DFT results

At the HSE06 (partly with r2SCAN force constants) + T-matrix and Boltzmann transport level, an Al substitutional on Si (Al_Si) in zincblende Ge0.5Si0.5 (ordered model, charge -1, no free-carrier scattering, 1e20 defects/cm³, 300 K, relaxation-time approximation) (remark: the same calculation in r2SCAN missed its lab check on dopants that give free carriers; the change in the bonds probably reaches beyond the atoms calculated; the real, disordered material conducts heat much less well) shows a phonon frequency (below which 50% of the heat is carried) of 1.9 THz and a phonon mean free path (below which 50% of the heat is carried) of 980 nm. At the HSE06 (partly with r2SCAN force constants) + T-matrix and Boltzmann transport level, B on Ga's site in β-Ga2O3 (C2/m) (tetrahedral Ga site, neutral, B relaxed off the site, 1e20 defects/cm³, 300 K, relaxation-time approximation) (remark: the same calculation in r2SCAN missed its lab check) shows a phonon frequency (below which 50% of the heat is carried) of 2.1 THz and a phonon mean free path (below which 50% of the heat is carried) of 72 nm. At the PBEsol (partly with r2SCAN force constants) + T-matrix and Boltzmann transport level, a Cr substitutional on C (Cr_C) in 3C-SiC (F-43m, cubic) (charge +1, 3 unpaired electrons, Cr relaxed off the site, like an interstitial beside a vacancy, no free-carrier scattering, 1e20 defects/cm³, 300 K, relaxation-time approximation) (remark: the same calculation in r2SCAN missed its lab check on dopants that give free carriers; the defect's scattering is probably a little low; leaves out scattering by the defect's spin or reorientation; may not be converged in the phonon mesh) shows a phonon frequency (below which 50% of the heat is carried) of 2.0 THz and a phonon mean free path (below which 50% of the heat is carried) of 930 nm. At the HSE06 (partly with r2SCAN force constants) + T-matrix and Boltzmann transport level, interstitial C in zinc-blende BP (F-43m) (charge +1, 1 unpaired electron, no free-carrier scattering, 1e20 defects/cm³, 300 K, relaxation-time approximation) (remark: the same calculation in r2SCAN missed its lab check on dopants that give free carriers; leaves out scattering by the defect's spin or reorientation; from a small supercell, whose images affect the defect strongly) shows a phonon frequency (below which 50% of the heat is carried) of 3.2 THz and a phonon mean free path (below which 50% of the heat is carried) of 840 nm. According to r2SCAN + T-matrix and Boltzmann transport, a N substitutional on O (N_O) in rutile GeO2 (P42/mnm, tetragonal) (neutral, 1 unpaired electron, 1e20 defects/cm³, 300 K, relaxation-time approximation) (remark: this method missed its lab check; leaves out scattering by the defect's spin or reorientation) has a phonon frequency (below which 50% of the heat is carried) of 4.0 THz and a phonon mean free path (below which 50% of the heat is carried) of 71 nm. At the PBEsol (partly with r2SCAN force constants) + T-matrix and Boltzmann transport level, a Pb substitutional on Al (Pb_Al) in wurtzite AlN (P63mc, hexagonal) (charge -1, no free-carrier scattering, 1e20 defects/cm³, 300 K, relaxation-time approximation) (remark: the same calculation in r2SCAN missed its lab check on dopants that give free carriers; the defect's scattering is probably a little low) shows a phonon frequency (below which 50% of the heat is carried) of 6.9 THz and a phonon mean free path (below which 50% of the heat is carried) of 38 nm. At the HSE06 (partly with r2SCAN force constants) + T-matrix and Boltzmann transport level, Ga at a substitutional site (Ga_Ge) in diamond-cubic Ge (charge -1, no free-carrier scattering, 1e20 defects/cm³, 300 K, relaxation-time approximation) (remark: the same calculation in r2SCAN missed its lab check on dopants that give free carriers) shows a phonon frequency (below which 50% of the heat is carried) of 1.5 THz and a phonon mean free path (below which 50% of the heat is carried) of 470 nm. According to HSE06 (partly with r2SCAN force constants) + T-matrix and Boltzmann transport, As on O's site in MgO (Fm-3m) (neutral, 1 unpaired electron, 1e20 defects/cm³, 300 K, relaxation-time approximation) (remark: the same calculation in r2SCAN missed its lab check; leaves out scattering by the defect's spin or reorientation) has a phonon frequency (below which 50% of the heat is carried) of 5.9 THz and a phonon mean free path (below which 50% of the heat is carried) of 24 nm. According to HSE06 (partly with r2SCAN force constants) + T-matrix and Boltzmann transport, Ta at a substitutional site (Ta_Si) in diamond cubic Si (neutral, 1 unpaired electron, 1e20 defects/cm³, 300 K, relaxation-time approximation) (remark: the same calculation in r2SCAN missed its lab check; leaves out scattering by the defect's spin or reorientation; rough, as its electronic state depends on the k-points) has a phonon frequency (below which 50% of the heat is carried) of 3.1 THz and a phonon mean free path (below which 50% of the heat is carried) of 77 nm. At the HSE06 (partly with r2SCAN force constants) + T-matrix and Boltzmann transport level, a Ge substitutional on Al (Ge_Al) in B3 AlSb (charge +1, no free-carrier scattering, 1e20 defects/cm³, 300 K, relaxation-time approximation) (remark: the same calculation in r2SCAN missed its lab check on dopants that give free carriers; the defect's scattering is probably a little low) shows a phonon frequency (below which 50% of the heat is carried) of 1.6 THz and a phonon mean free path (below which 50% of the heat is carried) of 250 nm. At the PBEsol (partly with r2SCAN force constants) + Boltzmann transport (3- and 4-phonon and isotope scattering) level, 3C-GaP (300 K, relaxation-time approximation) shows a phonon frequency (below which 10% of the heat is carried) of 0.68 THz, a phonon frequency (below which 50% of the heat is carried) of 2.0 THz and a phonon frequency (below which 90% of the heat is carried) of 3.4 THz. According to PBEsol (partly with r2SCAN force constants) + T-matrix and Boltzmann transport, a Sc substitutional on Hf (Sc_Hf) in monoclinic HfO2 (P21/c, monoclinic) (charge -1, no free-carrier scattering, 1e20 defects/cm³, 300 K, relaxation-time approximation) (remark: the same calculation in r2SCAN missed its lab check on dopants that give free carriers; the defect's scattering is probably a little low; the host's anharmonic force constants fit less well than usual) has a phonon frequency (below which 50% of the heat is carried) of 2.2 THz and a phonon mean free path (below which 50% of the heat is carried) of 43 nm. At the HSE06 (partly with r2SCAN force constants) + T-matrix and Boltzmann transport level, Zr on Sn's site in rutile SnO2 (P42/mnm) (neutral, 1e20 defects/cm³, 300 K, relaxation-time approximation) (remark: the same calculation in r2SCAN missed its lab check) shows a phonon frequency (below which 50% of the heat is carried) of 3.0 THz and a phonon mean free path (below which 50% of the heat is carried) of 84 nm. At the r2SCAN + T-matrix and Boltzmann transport level, a Cd substitutional on In (Cd_In) in cubic InP (F-43m, cubic) (charge -1, no free-carrier scattering, 1e20 defects/cm³, 300 K, relaxation-time approximation) (remark: this method missed its lab check on dopants that give free carriers; the defect's scattering is probably a little low) shows a phonon frequency (below which 50% of the heat is carried) of 1.3 THz and a phonon mean free path (below which 50% of the heat is carried) of 540 nm. At the HSE06 (partly with r2SCAN force constants) + T-matrix and Boltzmann transport level, a Ge substitutional on As (Ge_As) in zincblende AlAs (charge -1, no free-carrier scattering, 1e20 defects/cm³, 300 K, relaxation-time approximation) (remark: the same calculation in r2SCAN missed its lab check on dopants that give free carriers; the defect's scattering is probably a little low; the change in the bonds probably reaches beyond the atoms calculated) shows a phonon frequency (below which 50% of the heat is carried) of 2.3 THz and a phonon mean free path (below which 50% of the heat is carried) of 390 nm. At the r2SCAN + T-matrix and Boltzmann transport level, S on C's site in C (Fd-3m) (neutral, 1e20 defects/cm³, 300 K, relaxation-time approximation) (remark: this method missed its lab check) shows a phonon frequency (below which 50% of the heat is carried) of 4.7 THz and a phonon mean free path (below which 50% of the heat is carried) of 1500 nm. According to PBEsol (partly with r2SCAN force constants) + T-matrix and Boltzmann transport, a P substitutional on O (P_O) in wurtzite BeO (charge -1, no free-carrier scattering, 1e20 defects/cm³, 300 K, relaxation-time approximation) (remark: the same calculation in r2SCAN missed its lab check on dopants that give free carriers; the defect's scattering is probably a little low; the change in the bonds probably reaches beyond the atoms calculated) has a phonon frequency (below which 50% of the heat is carried) of 7.4 THz and a phonon mean free path (below which 50% of the heat is carried) of 60 nm. According to PBEsol (partly with r2SCAN force constants) + T-matrix and Boltzmann transport, a Re substitutional on Ga (Re_Ga) in zincblende GaAs (F-43m, cubic) (neutral, 1e20 defects/cm³, 300 K, relaxation-time approximation) (remark: the same calculation in r2SCAN missed its lab check; from a small supercell, whose images affect the defect strongly) has a phonon frequency (below which 50% of the heat is carried) of 1.4 THz and a phonon mean free path (below which 50% of the heat is carried) of 190 nm. According to r2SCAN + T-matrix and Boltzmann transport, an Au substitutional on Ga (Au_Ga) in ZnInGaO4 (R3m, rhombohedral) (ordered model, neutral, 1e20 defects/cm³, 300 K, relaxation-time approximation) (remark: this method missed its lab check; the real, disordered material conducts heat much less well) has a phonon frequency (below which 50% of the heat is carried) of 1.3 THz and a phonon mean free path (below which 50% of the heat is carried) of 240 nm. At the PBEsol (partly with r2SCAN force constants) + T-matrix and Boltzmann transport level, a C substitutional on N (C_N) in β-Si3N4 (2c (on the threefold axis) N site, charge -1, no free-carrier scattering, 1e20 defects/cm³, 300 K, relaxation-time approximation) (remark: the same calculation in r2SCAN missed its lab check on dopants that give free carriers; the defect's scattering is probably a little low; the change in the bonds probably reaches beyond the atoms calculated; this method makes the pure crystal's conductivity far too high) shows a phonon frequency (below which 50% of the heat is carried) of 4.5 THz and a phonon mean free path (below which 50% of the heat is carried) of 220 nm. According to r2SCAN + T-matrix and Boltzmann transport, interstitial B (B_i) in wurtzite GaN (charge +3, no free-carrier scattering, 1e20 defects/cm³, 300 K, relaxation-time approximation) (remark: this method missed its lab check on dopants that give free carriers; the defect's scattering is probably a little low) has a phonon frequency (below which 50% of the heat is carried) of 1.5 THz and a phonon mean free path (below which 50% of the heat is carried) of 780 nm. According to PBEsol (partly with r2SCAN force constants) + T-matrix and Boltzmann transport, Cr on Al's site in α-Al2O3 (R-3c) (neutral, 3 unpaired electrons, 1e20 defects/cm³, 300 K, relaxation-time approximation) (remark: the same calculation in r2SCAN missed its lab check; leaves out scattering by the defect's spin or reorientation) has a phonon frequency (below which 50% of the heat is carried) of 4.6 THz and a phonon mean free path (below which 50% of the heat is carried) of 49 nm. At the PBEsol (partly with r2SCAN force constants) + T-matrix and Boltzmann transport level, interstitial Al (Al_i) in bixbyite In2O3 (Ia-3, cubic) (charge +3, no free-carrier scattering, 1e20 defects/cm³, 300 K, relaxation-time approximation) (remark: the same calculation in r2SCAN missed its lab check on dopants that give free carriers; the defect's scattering is probably a little low) shows a phonon frequency (below which 50% of the heat is carried) of 1.1 THz and a phonon mean free path (below which 50% of the heat is carried) of 160 nm. According to r2SCAN + T-matrix and Boltzmann transport, interstitial Ta (Ta_i) in cubic BAs (charge +1, no free-carrier scattering, 1e20 defects/cm³, 300 K, relaxation-time approximation) (remark: this method missed its lab check on dopants that give free carriers) has a phonon frequency (below which 50% of the heat is carried) of 1.1 THz and a phonon mean free path (below which 50% of the heat is carried) of 1300 nm.